Calculated properties

Task: estimate the r2SCAN+rVV10 result for the etch step (*O)2(*SiH)SiH + H2O2(g) → (*O)(*SiH)SiH(OH) + *OOH (H2O2 breaking the Si-O back bond; O inserted in two of its back bonds) on dimerized Si(100)-(2×1) with one terminal Si-H bond per dimer atom (1.18 nm² cell) (remark: its k-points omit Γ, so the gap may be too wide).
Answer: highest occupied level of the slab (before the step, relative to vacuum) -5.26 eV, lowest unoccupied level of the slab (before the step, relative to vacuum) -3.48 eV, highest occupied level of the slab (after the step, with any gaseous product gone, relative to vacuum) -5.63 eV and lowest unoccupied level of the slab (after the step, with any gaseous product gone, relative to vacuum) -3.80 eV